* tetragonal LaRhPtAl₂ [P4/nmm]: r2SCAN meta-GGA permittivity at 633 nm (ε1) -2.3, permittivity at 633 nm (ε2) 16
* monoclinic Sc₄Bi₂AsTe [P2/m]: r²SCAN+rVV10 permittivity at 633 nm (ε1) 8.6, permittivity at 633 nm (ε2) 11
* orthorhombic SrCaSi₂ [Amm2]: r2SCAN meta-GGA permittivity at 633 nm (ε1) 12, permittivity at 633 nm (ε2) 7.2
* rhombohedral Sr₂CaNi₇B₂ [R-3m]: r2SCAN meta-GGA permittivity at 633 nm (ε1) -3.8, permittivity at 633 nm (ε2) 15
* Ti2FeRh [P4/mmm]: r2SCAN meta-GGA permittivity at 633 nm (ε1) -0.45, permittivity at 633 nm (ε2) 24
* tetragonal Sr₄AuN [I4₁/a]: r2SCAN meta-GGA permittivity at 633 nm (ε1) -1.7, permittivity at 633 nm (ε2) 6.1
* YMg9Pd2 [I41/amd]: r2SCAN meta-GGA permittivity at 633 nm (ε1) -14, permittivity at 633 nm (ε2) 13
* V3MnRu2 [P4/mmm]: r2SCAN meta-GGA permittivity at 633 nm (ε1) 7.8, permittivity at 633 nm (ε2) 31
* La2AuGa4Al3 [P-4m2]: r2SCAN meta-GGA permittivity at 633 nm (ε1) -3.0, permittivity at 633 nm (ε2) 32
* orthorhombic Y₂IrSi [Amm2]: r2SCAN meta-GGA permittivity at 633 nm (ε1) -3.8, permittivity at 633 nm (ε2) 18
* Ca2Mg3Ag2 [C2/m]: r2SCAN meta-GGA permittivity at 633 nm (ε1) -14, permittivity at 633 nm (ε2) 10
* tetragonal SrNiPdSn₂ [I-4m2]: r2SCAN meta-GGA permittivity at 633 nm (ε1) 1.5, permittivity at 633 nm (ε2) 10